First-principles data

r2SCAN predicts that the Zr3(AsO4)4(O2)2(1-11) surface in P-1 (outermost layer O (out of 3 O), subsurface 2 O (out of 3 O) and O) has an outer atoms move out from slab middle (O) of -0.20 Å. r2SCAN+rVV10 gives the MoTe2(001) surface in Cmce (outermost layer Te, subsurface Mo, pattern: 2 of 2 that end so) an outer atoms move out from slab middle (Te) of 0.00 Å. r2SCAN predicts that the SrMg4Au(100) surface in Pmma (outermost layer half a plane of Mg, subsurface Mg and SrMgAu) has an outer atoms move out from slab middle (Mg) of -0.13 Å. r2SCAN predicts that the MnP-type MoAs(001) surface in Pnma (outermost layer As, subsurface Mo) has an outer atoms move out from slab middle (As) of 0.05 Å. r2SCAN predicts that the Ho2AlSi2(011) surface in Immm (outermost layer half a plane of Al, subsurface HoSi) has an outer atoms move out from slab middle (Al) of -0.32 Å. r2SCAN predicts that the (110) surface of CaAg in Cmcm (ending in Ag over Ca) has an outer atoms move out from slab middle (Ag) of -0.23 Å. r2SCAN gives the BeZnGe2As4(102) surface in I-42m (outermost layer As, subsurface BeZnGe2As2) an outer atoms move out from slab middle (As) of 0.11 Å. r2SCAN predicts that the (111) surface of Rh2P in Fm-3m (ending in Rh over P) has an outer atoms move out from slab middle (Rh) of -0.07 Å. r2SCAN gives the ScSn3(110) surface in Cmcm (outermost layer Sn, subsurface Sn, Sn and Sc) an outer atoms move out from slab middle (Sn) of -0.32 Å. r2SCAN predicts that the Gd6IrO12(10-11) surface in R-3 (outermost layer O, subsurface O and Gd) has an outer atoms move out from slab middle (O) of -0.14 Å. r2SCAN+rVV10 gives the (0001) surface of CsYbS2 in R-3m (ending in half a plane of Cs over S) an outer atoms move out from slab middle (Cs) of -0.30 Å. r2SCAN gives the (110) surface of La3GaO6 in Cmc21 (ending in O over La, O and Ga) an outer atoms move out from slab middle (O) of -0.33 Å. r2SCAN gives the MnIr6Al5(001) surface in Cmmm (outermost layer half a plane of Al, subsurface 3 Ir) an outer atoms move out from slab middle (Al) of -0.24 Å. r2SCAN gives the TbPt4In(100) surface in F-43m (outermost layer half a plane of Tb, subsurface 2 Pt) an outer atoms move out from slab middle (Tb) of -0.45 Å. r2SCAN gives the (111) surface of Sc2Ni in Fd-3m (ending in half a plane of Sc over 3 Sc) an outer atoms move out from slab middle (Sc) of -1.93 Å. r2SCAN gives the Gd2Tl(0001) surface in P63/mmc (outermost layer half a plane of Gd, subsurface GdTl) an outer atoms move out from slab middle (Gd) of -0.18 Å.